DFT results

* Cd2Br3Cl3 (C2): WC (remark: doubtful: it includes the strain energy of another functional's geometry) ΔH_mix relative to CdBr3 (C2) and CdCl3 (C2) -14.74 meV atom⁻¹